Computed values

methylated amorphous SiO2 (a model of SiOCH), with 2.8 Si-CH3 and 1.4 OH per nm², reaction O-H* + HfCp2Cl2 → O-Hf(C5H5)2Cl* + HCl (HfCp2Cl2 = dichlorobis(cyclopentadienyl)hafnium), 1.45 nm² cell
functional: rev-vdW-DF2//r2SCAN+rVV10
remark: r2SCAN+rVV10 missed its lab check on barriers; one patch of a glass that a learned potential made; the slab may have a lower form
activation barrier (from the adsorbed state): 0.68 eV
transition-state energy (relative to the separated reactants): -0.14 eV

Si(111), with one H on each top Si atom, etch step (*Si)3Si(OH) + H2O(g) + H2O(g) → (*Si)2Si(OH)2 + *SiH + H2O(g) (H2O breaking the Si-Si back bond, with a second H2O as the proton's relay), 1.15 nm² cell
functional: HSE06-D3(BJ)//r2SCAN+rVV10
remark: r2SCAN+rVV10 missed its lab check on barriers
activation barrier (from the adsorbed state): 2.62 eV
transition-state energy (relative to the separated reactants): 1.76 eV
reverse barrier (from the adsorbed products): 1.97 eV